DFT results

formula & system & method & remark & result \\
\hline
amorphous InGaZnO_x (In/Ga/Zn molar ratio 1/3/2) & O atom (bonded to 1 In and 2 Ga; to 1 In, 1 Ga and 1 Zn without the defect; 3.33 Å from the defect) at an O vacancy (charge +2; the missing O was bonded to 1 In, 2 Ga and 1 Zn; nearest metals In at 2.0 Å, Ga at 2.3 Å, Zn at 2.4 Å, Ga at 2.4 Å and In at 2.7 Å) & r2SCAN & such values missed their lab check; a learned potential made the glass; includes a lasting rearrangement of the glass & quadrupole coupling C_Q of ¹⁷O 4.07 MHz; field-gradient asymmetry η 0.06 \\
amorphous InGaZnO_x (In/Ga/Zn molar ratio 2/3/1) & O atom (bonded to 3 Ga; 2.80 Å from the defect) at an O vacancy holding two H (charge 0; as two H on metals; the missing O was bonded to 1 In and 2 Ga; nearest metals Ga at 1.8 Å, In at 2.2 Å, Ga at 2.4 Å, Ga at 3.4 Å and Ga at 3.8 Å) & r2SCAN & such values missed their lab check; a learned potential made the glass & quadrupole coupling C_Q of ¹⁷O 5.61 MHz; field-gradient asymmetry η 0.12 \\
indium gallium oxide (amorphous, 1 In per 1 Ga) & O atom (bonded to 3 In and 1 Ga; 2.48 Å from the defect) at an O vacancy holding one H (charge -1; as H on metal; the missing O was bonded to 3 In and 1 Ga; nearest metals Ga at 1.9 Å, In at 2.4 Å, In at 2.6 Å, In at 2.7 Å and In at 3.1 Å) & HSE06 on r²SCAN geometries & such values missed their lab check; a learned potential made the glass; it may ionize in a larger cell; metals trap two of the electrons, and in HSE06 such forms are almost never as stable as charge +1; includes a lasting rearrangement of the glass; the sign means little, as η is near 1 & quadrupole coupling C_Q of ¹⁷O -2.79 MHz \\
indium zinc oxide (amorphous, 2 In per 1 Zn) & O atom (bonded to 2 In and 2 Zn at 1.95 to 2.14 Å), quenched, defect-free, sample ID 8 & HSE06 on r²SCAN geometries & such values missed their lab check; a learned potential made the glass & quadrupole coupling C_Q of ¹⁷O 1.45 MHz \\
amorphous InGaZnO_x (In/Ga/Zn molar ratio 2/1/3) & O atom (bonded to 1 Ga and 3 Zn at 1.87 to 2.10 Å), quenched, defect-free, sample ID 3 & r2SCAN & such values missed their lab check; a learned potential made the glass & quadrupole coupling C_Q of ¹⁷O -2.70 MHz; field-gradient asymmetry η 0.55 \\
gallium zinc oxide (amorphous, 2 Ga per 1 Zn) & O atom (bonded to 3 Ga and 1 Zn; to 2 Ga and 2 Zn without the defect; 3.82 Å from the defect) at an O vacancy (charge 0; the missing O was bonded to 2 Ga and 2 Zn; nearest metals Zn at 2.1 Å, Ga at 2.2 Å, Ga at 2.2 Å, Zn at 2.3 Å and Ga at 3.5 Å) & r2SCAN & such values missed their lab check; a learned potential made the glass & quadrupole coupling C_Q of ¹⁷O -2.50 MHz; field-gradient asymmetry η 0.64 \\
indium gallium oxide (amorphous, 1 In per 2 Ga) & O atom (bonded to 1 In and 2 Ga; 2.34 Å from the defect) at an O vacancy holding one H (charge -1; as H on metal; the missing O was bonded to 3 Ga; nearest metals Ga at 1.6 Å, In at 2.2 Å, Ga at 2.3 Å, Ga at 2.9 Å and Ga at 3.4 Å) & HSE06 on r²SCAN geometries & such values missed their lab check; a learned potential made the glass; metals trap two of the electrons, and in HSE06 such forms are almost never as stable as charge +1 & quadrupole coupling C_Q of ¹⁷O 5.34 MHz \\
gallium zinc oxide (amorphous, 1 Ga per 1 Zn) & O atom (bonded to 1 Ga and 3 Zn at 1.88 to 2.19 Å), quenched, defect-free, sample ID 4 & HSE06 on r²SCAN geometries & such values missed their lab check; a learned potential made the glass & quadrupole coupling C_Q of ¹⁷O -3.35 MHz \\
amorphous Ga-Zn oxide (Ga:Zn = 5:1) & O atom (bonded to 2 Ga and 1 Zn; 3.15 Å from the defect) at interstitial H (charge -1; as a hydroxyl; nearest metals Ga at 2.2 Å, Zn at 2.5 Å, Ga at 2.5 Å, Ga at 2.7 Å and Ga at 3.1 Å) & LAK on r²SCAN geometries & such values missed their lab check; a learned potential made the glass; metals trap two of the electrons; includes a lasting rearrangement of the glass & quadrupole coupling C_Q of ¹⁷O 4.67 MHz \\
indium zinc oxide (amorphous, 1 In per 5 Zn) & O atom (bonded to 4 Zn; 3.54 Å from the defect) (the lower in coupling of 2 such) at interstitial H (charge +1; as a hydroxyl; nearest metals Zn at 2.3 Å, Zn at 2.3 Å, Zn at 2.6 Å, Zn at 2.6 Å and Zn at 2.7 Å) & r2SCAN & such values missed their lab check; a learned potential made the glass & quadrupole coupling C_Q of ¹⁷O 1.47 MHz; field-gradient asymmetry η 0.08 \\
indium zinc oxide (amorphous, 1 In per 2 Zn) & O atom (bonded to 2 In and 2 Zn at 1.97 to 2.25 Å), quenched, defect-free, sample ID 6 & r2SCAN & such values missed their lab check; a learned potential made the glass & quadrupole coupling C_Q of ¹⁷O 5.52 MHz; field-gradient asymmetry η 0.71 \\
indium gallium oxide (amorphous, 3 In per 1 Ga) & O atom (bonded to 3 In at 2.04 to 2.14 Å), quenched, defect-free, sample ID 6 & r2SCAN & such values missed their lab check; a learned potential made the glass & quadrupole coupling C_Q of ¹⁷O 4.99 MHz; field-gradient asymmetry η 0.47 \\
amorphous Ga-Zn oxide (Ga:Zn = 1:5) & O atom (bonded to 4 Zn; 2.89 Å from the defect) at an O vacancy (charge 0; the missing O was bonded to 1 Ga and 2 Zn; nearest metals Ga at 1.5 Å, Zn at 1.5 Å, Zn at 1.8 Å, Ga at 3.1 Å and Zn at 3.2 Å) & LAK on r²SCAN geometries & such values missed their lab check; a learned potential made the glass & quadrupole coupling C_Q of ¹⁷O 3.08 MHz \\
amorphous InGaZnO_x (In/Ga/Zn molar ratio 4/1/1) & O atom (bonded to 2 In and 1 Ga; 3.83 Å from the defect) at interstitial H (charge +1; as a hydroxyl; nearest metals In at 2.4 Å, In at 2.6 Å, In at 2.7 Å, Ga at 2.8 Å and Ga at 2.8 Å) & HSE06 on r²SCAN geometries & such values missed their lab check; a learned potential made the glass; includes a lasting rearrangement of the glass & quadrupole coupling C_Q of ¹⁷O 5.66 MHz \\
indium zinc oxide (amorphous, 5 In per 1 Zn) & O atom (bonded to 3 In; 3.46 Å from the defect) at interstitial H (charge +1; as a hydroxyl; nearest metals In at 2.6 Å, In at 2.8 Å, In at 2.9 Å, In at 2.9 Å and In at 3.1 Å) & r2SCAN & such values missed their lab check; a learned potential made the glass & quadrupole coupling C_Q of ¹⁷O 5.14 MHz; field-gradient asymmetry η 0.14 \\
amorphous In-Ga oxide (In:Ga = 1:5) & O atom (bonded to 3 Ga at 1.80 to 2.04 Å), defect-free, quenched sample 7 & r2SCAN & such values missed their lab check; a learned potential made the glass & quadrupole coupling C_Q of ¹⁷O 5.65 MHz; field-gradient asymmetry η 0.59 \\